Computed values

* Zr2Ni2Sn (P42/mnm): r2SCAN 5p orbital population per Sn atom (occupied states) 3.0, occupied Sn 5p band center relative to the Fermi level -3.40 eV
* Er2TbNa3S6 (C2/m): r2SCAN 5d orbital population per Tb atom (occupied states) 1.8, 5d orbital population per Er atom (occupied states) 1.8, 3p orbital population per S atom (occupied states) 4.9, sulfur 3p band centre (filled states only, valence band top at zero) -1.58 eV
* KCsAsP2 (Fmmm): r2SCAN+rVV10 4p orbital population per As atom (occupied states) 3.7, arsenic 4p band centre (filled states only, valence band top at zero) -3.14 eV, 3p orbital population per P atom (occupied states) 3.8, phosphorus 3p band centre (filled states only, valence band top at zero) -3.24 eV
* Sc12Ni6Te (Im-3): r2SCAN 3d orbital population per Sc atom (occupied states) 1.9, occupied Sc 3d band center relative to the Fermi level -1.51 eV, 3d orbital population per Ni atom (occupied states) 8.9, occupied Ni 3d band center relative to the Fermi level -2.26 eV, 5s orbital population per Te atom (occupied states) 1.7, occupied Te 5s band center relative to the Fermi level -12.96 eV